- the gas-phase reaction cyclo[C(CCH2)CHCHCHCH] → cyclo[C(CCH)CHCHCHCH] + H: r2SCAN+rVV10//PBE0-D3(BJ) reaction enthalpy ΔrH at T = 298 K 335.6 kJ mol⁻¹
- AlF3 + SiH2Cl2 → AlClF2 + SiH2ClF (gas-phase ligand exchange): ωB97M-V//ωB97X-D3(BJ) (remark: not checked against measurements) enthalpy change of the reaction at 298 K -22.2 kJ mol⁻¹, ΔG of reaction at 100 °C and 1 bar -27.7 kJ mol⁻¹, ΔG of reaction at 200 °C and 1 bar -29.2 kJ mol⁻¹, ΔG of reaction at 300 °C and 1 bar -30.7 kJ mol⁻¹, ΔG of reaction at 400 °C and 1 bar -32.1 kJ mol⁻¹
- the gas-phase reaction cyclo[C(CH3)(SiI3)CHCHCHCH] → cyclo[C(CH3)(SiI2)CHCHCHCH] + I: RPBE//PBE0-D3(BJ) (remark: not checked against measurements) reaction enthalpy ΔrH at T = 298 K 230.3 kJ mol⁻¹
- gas-phase reaction Bi(NEt2)3 → BiH(NEt2)2 + EtN=CHMe: ωB97M-V//PBE0-D3(BJ) (remark: not checked against measurements) reaction enthalpy ΔHr at T = 298 K 75.7 kJ mol⁻¹, G(products) − G(reactants) at 298 K and 1 bar 16 kJ mol⁻¹, G(products) − G(reactants) at 500 K and 1 bar -27 kJ mol⁻¹, G(products) − G(reactants) at 700 K and 1 bar -70 kJ mol⁻¹
- the gas-phase reaction Y(OEt)3 → Y(OH)(OEt)2 + C2H4: ωB97M(2)//PBE0-D3(BJ) (remark: not checked against measurements) reaction enthalpy ΔHr at T = 298 K 58.7 kJ mol⁻¹
- gas-phase reaction Zn(C2H5)(hfac) → ZnH(hfac) + C2H4, hfac: hexafluoroacetylacetonate: r2SCAN+rVV10//PBE0-D3(BJ) (remark: the same calculation in ωB97M-V missed its lab check) reaction enthalpy ΔrH at T = 298 K 108.2 kJ mol⁻¹
- TaI5 + SiH2Cl2 → TaHI4 + SiHCl2I (gas-phase ligand exchange): PW6B95-D3(BJ)//ωB97X-D3(BJ) (remark: not checked against measurements) enthalpy change of the reaction at 298 K 29.7 kJ mol⁻¹
- gas-phase reaction CH3N(CH3)CHCH2 → CH3NCHCH2 + CH3: PBE0-D3(BJ) reaction enthalpy ΔrH at T = 298 K 280.6 kJ mol⁻¹, molar reaction entropy at 298 K, 1 bar 164 J/(mol K)